Calculated properties

1. SiCl₂ on the hydroxylated (-111) facet of monoclinic-phase HfO₂ bearing both terminal (2.3 nm⁻²) and bridging (2.3 nm⁻²) OH, coverage 0.76 per nm², reacted: split into SiCl (on Hf and O) and Cl (on Hf), 1 Si-Cl bond opened: ωB97M-V//r2SCAN+rVV10 (remark: not checked against measurements; other products may be lower) energy change on reactive adsorption of the gas-phase molecule (negative if exothermic) -3.07 eV
2. atomic Cl adsorbed on 4H-SiC(0001), with one H on each top Si atom, coverage 1.02 per nm², reacted: HCl (with H from the surface, unbound): RPBE-D3//r2SCAN+rVV10 (remark: not checked against measurements; other products may be lower) energy change on reactive adsorption of the gas-phase molecule (negative if exothermic) -0.89 eV
3. GaEt3 adsorbed on bare Si0.5Ge0.5(100), with buckled dimers (p(2×2)), coverage 0.82 per nm², reacted: split into GaC4H10 (on Ge) and C2H5 (on Si), 1 Ga-C bond opened: rev-vdW-DF2//r2SCAN+rVV10 (remark: the same calculation in r2SCAN+rVV10 missed its lab check; one random arrangement of the alloy; other products may be lower) energy change on reactive adsorption of the gas-phase molecule (negative if exothermic) -2.54 eV
4. ClF3 adsorbed on α-cristobalite SiO2(101) with 4.9 Si-CH3 per nm², coverage 0.61 per nm², reacted: split into FCl (unbound), CH3F (with CH3 from the surface, unbound) and F (on Si), 2 Cl-F bonds opened: RPBE-D3//r2SCAN+rVV10 (remark: not checked against measurements; other products may be lower) energy change on reactive adsorption of the gas-phase molecule (negative if exothermic) -4.60 eV
5. SiH₂Cl₂ on an otherwise clean Mo(110) surface, coverage 0.89 per nm², reacted: split into SiH2 (on Mo) and 2 × Cl (on Mo), 2 Si-Cl bonds opened: vdW-DF2 (remark: the same calculation in r2SCAN+rVV10 missed its lab check; other products may be lower) energy change on reactive adsorption of the gas-phase molecule (negative if exothermic) -3.09 eV
6. HCHO/a-Al₂O₃ with 7.2 surface OH groups per nm², coverage 0.90 per nm², reacted: CH3O2 (with OH from the surface, on Al): HSE06-D3//r2SCAN+rVV10 (remark: not checked against measurements; one small patch, and a learned potential made the glass; the surface is metastable, as it has a lower form; other products may be lower) energy change on reactive adsorption of the gas-phase molecule (negative if exothermic) -1.08 eV
7. RuO₄ adsorbate on a bare silicon (100) substrate, p(2×2) buckled-dimer surface, coverage 0.85 per nm², reacted: 4 of its O on 1 Si, inserted into a surface bond, and in the surface 1 Si-Si bond opened: ωB97M-V//r2SCAN+rVV10 (remark: the same calculation in r2SCAN+rVV10 missed its lab check) energy change on reactive adsorption of the gas-phase molecule (negative if exothermic) -10.38 eV
8. SiHCl₃ adsorbed on a clean amorphous InGaZnO₄ surface, coverage 0.86 per nm², reacted: split into SiHCl2 (on O and Zn) and Cl (on Ga), 1 Si-Cl bond opened: rev-vdW-DF2//r2SCAN+rVV10 (remark: not checked against measurements; one small patch, and a learned potential made the glass; other products may be lower) energy change on reactive adsorption of the gas-phase molecule (negative if exothermic) -2.66 eV
9. SiH₂I₂ adsorbed on the clean anatase TiO₂(101) surface, coverage 0.86 per nm², reacted: split into SiH2I (on O and Ti) and I (on Ti), 1 I-Si bond opened: HSE06-D3//r2SCAN+rVV10 (remark: not checked against measurements; other products may be lower) energy change on reactive adsorption of the gas-phase molecule (negative if exothermic) -1.95 eV
10. SiCl₄ on a 2×2 InP(100) surface terminated in P dimers, one H per dimer, coverage 0.72 per nm², reacted: split into SiCl3 (on P) and Cl (on In), 1 Si-Cl bond opened: r2SCAN+rVV10 (remark: not checked against measurements; other products may be lower) energy change on reactive adsorption of the gas-phase molecule (negative if exothermic) -0.77 eV
11. F₂ on H-covered Ru(0001) (θ_H = 1 ML, fcc hollows), coverage 0.99 per nm², reacted: split into HF (with H from the surface, unbound) and F (on Ru), 1 F-F bond opened: rev-vdW-DF2 (remark: not checked against measurements) energy change on reactive adsorption of the gas-phase molecule (negative if exothermic) -5.28 eV
12. InMe3 adsorbed on fluorinated wurtzite ZnO(10-10), with 11.9 F per nm², coverage 0.75 per nm², reacted: split into InC2H6 (on F and O) and CH3 (on Zn), 1 In-C bond opened: RPBE-D3//r2SCAN+rVV10 (remark: not checked against measurements; the surface is metastable, as it has a lower form; other products may be lower) energy change on reactive adsorption of the gas-phase molecule (negative if exothermic) -1.63 eV
13. H2 adsorbed on Ir(111), with a quarter layer of O in fcc hollows (2×2), coverage 0.98 per nm², reacted: split into 2 × H (on Ir), 1 H-H bond opened: r2SCAN+rVV10 (remark: not checked against measurements) energy change on reactive adsorption of the gas-phase molecule (negative if exothermic) -0.89 eV
14. hexafluorobutadiene adsorbed on bare RuAl(110), coverage 1.00 per nm², reacted: split into 3 × F (on Al and Ru) and C4F3 (on Al and Ru), 3 C-F bonds opened: vdW-DF2 (remark: the same calculation in r2SCAN+rVV10 missed its lab check; the product may have another structure in this method; other products may be lower) energy change on reactive adsorption of the gas-phase molecule (negative if exothermic) -5.89 eV
15. Hf(NMe2)4 adsorbed on Ge(100)-(2×1), with one Cl on each dimer atom, coverage 0.78 per nm², reacted: HfC8H24N4Cl (with Cl from the surface, on Ge): r2SCAN+rVV10 (remark: not checked against measurements; other products may be lower) energy change on reactive adsorption of the gas-phase molecule (negative if exothermic) -1.30 eV
16. CH3CH2SH on pristine GaN(10-10), coverage 1.01 per nm², reacted: split into C2H5S (on Ga) and H (on N), 1 S-H bond opened: rev-vdW-DF2//r2SCAN+rVV10 (remark: not checked against measurements; other products may be lower) energy change on reactive adsorption of the gas-phase molecule (negative if exothermic) -2.59 eV
17. PCl₃ on hydroxylated monoclinic ZrO₂(-111) with 4.5 bridging OH per nm², coverage 0.75 per nm², reacted: split into PCl (on O) and 2 × Cl (on Zr), 2 P-Cl bonds opened: ωB97M-V//r2SCAN+rVV10 (remark: not checked against measurements; other products may be lower) energy change on reactive adsorption of the gas-phase molecule (negative if exothermic) -2.22 eV
18. AlMe2(OiPr) adsorbed on β-Si3N4(0001) with 6.0 F and 6.0 NH per nm², coverage 0.67 per nm², reacted: split into AlC4H10OF (with F from the surface, on F) and CH3 (on Si), 1 Al-C bond opened: r2SCAN+rVV10 (remark: not checked against measurements; counts from the monomer, though the vapour can be largely dimers; other products may be lower) energy change on reactive adsorption of the gas-phase molecule (negative if exothermic) -1.36 eV
19. Hf(MeCp)2Me(OMe) adsorbed on W(110), with half a layer of O in threefold hollows (2×1), coverage 0.59 per nm², reacted: split into HfC13H17O (on O) and CH3 (on W), 1 Hf-C bond opened: r2SCAN+rVV10 (remark: not checked against measurements; other products may be lower) energy change on reactive adsorption of the gas-phase molecule (negative if exothermic) -2.27 eV
20. Zn(C2H5)2 adsorbate on the bare Pt(111) surface, coverage 0.94 per nm², reacted: split into ZnC2H5 (on Pt) and C2H5 (on Pt), 1 Zn-C bond opened: vdW-DF2 (remark: the same calculation in r2SCAN+rVV10 missed its lab check) energy change on reactive adsorption of the gas-phase molecule (negative if exothermic) -2.33 eV
21. F2 adsorbed on a free monolayer of MoS2, with one top S in 16 missing, coverage 0.72 per nm², reacted: split into 2 × F (on Mo), 1 F-F bond opened: HSE06-D3//r2SCAN+rVV10 (remark: not checked against measurements) energy change on reactive adsorption of the gas-phase molecule (negative if exothermic) -4.79 eV
22. SnCl₄ adsorption complex on fully NH-terminated TiN(111), the NH sitting in the following N layer positions, coverage 1.08 per nm², reacted: split into SnCl3 (unbound) and Cl (on Ti), 1 Sn-Cl bond opened: vdW-DF2 (remark: not checked against measurements; an idealized termination; other products may be lower) energy change on reactive adsorption of the gas-phase molecule (negative if exothermic) -3.28 eV
23. SiMeCl3 adsorbed on bare Cu(111), coverage 1.14 per nm², reacted: split into SiCH3Cl2 (on Cu) and Cl (on Cu), 1 Si-Cl bond opened: vdW-DF2 (remark: the same calculation in r2SCAN+rVV10 missed its lab check; other products may be lower) energy change on reactive adsorption of the gas-phase molecule (negative if exothermic) -0.37 eV
24. AlN(0001) with OH on three of every four top Al atoms and H₂O on the fourth, with adsorbed NH₃, coverage 1.00 per nm², reacted: NH4 (with H from the surface, unbound): r2SCAN+rVV10 (remark: not checked against measurements; the slab has an unscreened polarization field; the surface is metastable, as it has a lower form; other products may be lower) energy change on reactive adsorption of the gas-phase molecule (negative if exothermic) -0.88 eV